First-principles data

With r2SCAN, we obtain for Mo_Ti at the TiSi(101)/Si(001) interface (1.69×10¹⁴ per cm²) (remark: an idealized interface; this method failed its lab check) an electron injection barrier at the contact of 0.37 eV and a p-type Schottky barrier height of 0.41 eV.
With r2SCAN+rVV10, we obtain for CuZn(110) on MgWO4(010) (wolframite structure) an interfacial distance of 2.38 Å.
With r2SCAN+rVV10, we obtain for Nb3Te (100) (Pm-3n) on top of AlInP2 (100) (P-4m2) [zincblende (110)] (remark: this method failed a lab check: work of separation) a W_sep of 2.22 J/m².
Calculations on iridium triphosphide (100) (Im-3) on top of silver bromide (100) (Fm-3m) with r2SCAN+rVV10 yield a W_sep of 0.68 J/m², a shortest distance across the interface of 2.39 Å and an interface dipole Δ of -0.18 eV.
Calculations on titanium trialuminide (001) (I4/mmm) on top of gallium oxide (100) (C2/m) with r2SCAN+rVV10 yield a shortest distance across the interface of 1.94 Å and an interface dipole Δ of 0.35 eV.
Calculations on the RbTbSe2 (10-11) (R-3m)/titanium trisulfide (001) (P2_1/m) interface with r2SCAN+rVV10 with HSE06 band edges (remark: 4f levels left out) yield a VBO (film relative to the substrate) of 0.44 eV and a CBO (film relative to the substrate) of 1.89 eV.
Calculations on largely disordered CrSr on amorphous ZrO2 with 4.5 O/nm² between them with r2SCAN (remark: a learned potential made the glass) yield a work function of the metal surface exposed by separating the interface of 2.935 eV.
Calculations on tantalum phosphide (101) (I4_1md) on top of InGaO3 (10-10) (P6_3/mmc) with r2SCAN+rVV10 (remark: this method failed a lab check: work of separation) yield a W_sep of 2.17 J/m².
With r2SCAN, we obtain for Pt substituting for Ti at the interface between Ti3SiC2(0001) and 4H-SiC(0001) (3.05×10¹⁴ per cm²) (remark: an idealized interface; this method failed its lab check on Si and Ge) an E(Ti site, 1st atomic layer of Ti3SiC2) − E(main interface site) of 0.00 eV and an E(Ti site, bulk Ti3SiC2) − E(main interface site) of -0.29 eV.
Calculations on La2Pd2O5 (110) (P4_2/m) on top of SrGa4O7 (100) (C2/c) with r2SCAN+rVV10 yield a W_sep of 2.53 J/m², a shortest distance across the interface of 1.84 Å and an interface dipole Δ of -2.40 eV.
With r2SCAN+rVV10, we obtain for lanthanum aluminate (110) (Pm-3m) (distorted by relaxation) on top of platinum (110) (Fm-3m) (remark: this method missed its lab check) an out-of-plane static dielectric constant of the film of 29.7.
With r2SCAN+rVV10, we obtain for rhodium (001) on strontium molybdate (001) (scheelite type) (remark: this method failed a lab check: a work of adhesion's change between two substrates) a W_sep of 1.06 J/m², an interfacial work of adhesion (bounded above by 2γ of the metal) of 1.06 J/m² and an equilibrium wetting angle θ_eq of 131 degrees.
With r2SCAN, we obtain for TiOs on α-Ga2O3(0001) an areal energy density of the interface of 0.96 J/m².
With HSE06, we obtain for the InGaAs2 (112) (P-4m2) [zincblende (110)]/germanium (110) (Fd-3m) interface, coincidence cell 3 (remark: not checked against measurements) a VBO (film relative to the substrate) of -0.42 eV and a CBO (film relative to the substrate) of -0.55 eV.
With r2SCAN+rVV10 with HSE06 band edges, we obtain for hafnium monosilicide (001) (Pnma) on Gd3BiO3 (001) (C2/m) (remark: this method failed a lab check: a barrier's change between two metals on one substrate; 4f levels left out) a Schottky barrier height for electrons of 0.89 eV and a Schottky barrier height for holes of -0.27 eV.
With r2SCAN, we obtain for crystalline Nb3Ti on top of alumina (remark: a learned potential made the glass; this method failed its lab check) an effective work function of 3.812 eV.
Calculations on ZrW2 on H-terminated diamond(001) with r2SCAN with HSE06 band edges (remark: this method failed its lab check) yield a Schottky barrier height for electrons of 4.04 eV and a Schottky barrier height for holes of 1.26 eV.
Calculations on a two-layer AuAgCl4 slab with r2SCAN+rVV10 (remark: this method failed a lab check: normal stiffness) yield a normal stiffness of 47.0 GPa/nm.
Calculations on the Ta0.9Ti0.1O2.45/gallium nitride heterojunction with dielectric-dependent PBE0 (remark: a learned potential made the glass) yield a calculated band gap of the dielectric of 5.479 eV.
With r2SCAN, we obtain for an AuGa2 contact to silicon (110) an areal energy density of the interface of 0.81 J/m².
Calculations on gallium antimonide (110) (F-43m) on top of InGaSb2 (100) (P-4m2) [zincblende (110)], coincidence cell 3 with r2SCAN+rVV10 yield a W_sep of 0.79 J/m², a minimum film–substrate interatomic distance of 2.48 Å and an interface dipole Δ of 0.01 eV.
Calculations on the zirconium carbide (100)/1L-SnSe2 junction with r2SCAN+rVV10 yield a work of adhesion W_adh for rigid separation of 0.902 J/m², an interlayer distance of 2.839 Å, a contact work function of 4.109 eV and a vacuum level shift on adding the 2D layer of 0.932 eV.
With r2SCAN+rVV10, we obtain for Sc3InN (100) (Pm-3m) on top of potassium zinc fluoride (100) (Pm-3m) (remark: this method failed a lab check: work of separation) a W_sep of 2.14 J/m².
Calculations on P4/nmm ZrSiSe(001) on F-43m CdS(100) with r2SCAN+rVV10 (remark: this method failed a lab check: work of separation) yield a W_sep of 0.32 J/m².